Calculated properties

crystal	system	functional	remark	²⁹Si Fermi contact term [MHz]	²⁹Si anisotropic HFCC A_aniso (A∥ = A_iso + 2A_aniso) [MHz]
silicon-I	Ni on a lattice site (Ni_Si), charge +1, spin 1/2, about C3v symmetry, nucleus: Si with 4 Si at 2.35 to 2.37 Å, 5.99 Å from the atom with the most spin, mean of 3 alike	DD-PBE0 on HSE06 geometries	sensitive to the k-mesh; the isotropic part lacks core polarization	-5.10	-1.61